We ran r2SCAN meta-GGA on manganese oxide (Mn₁₀O₉) (space group P-4, tetragonal) and found that its V/N is 13 Å³/atom.